First-principles data

Within r²SCAN on HSE06 geometries, an oxygen monovacancy adjacent to a substitutional copper impurity at the zinc site in ZnO (zinc monoxide) (charge +2, spin 1/2, about Cs symmetry, nucleus: Zn with 4 O at 1.94 to 2.02 Å, 2.89 Å from the atom with the most spin, mean of 2 alike) (remark: the isotropic part lacks core polarization) is found to have an isotropic ⁶⁷Zn hyperfine coupling a of -2.13 MHz and an axial ⁶⁷Zn hyperfine coupling b (A∥ = a + 2b) of -0.28 MHz.